* Hf2ZrPt9 [P4/mmm]: r²SCAN unscreened Drude plasma energy 2.27 eV, lowest plasmon energy ħω_pl 13.32 eV, threshold photon energy ħω_ib for interband absorption 0.73 eV, solar-weighted absorptance of an optically thick sample 44 %, VLT (10 nm film) 14 %, width of the energy range where the principal components of Re ε differ in sign 0.00 eV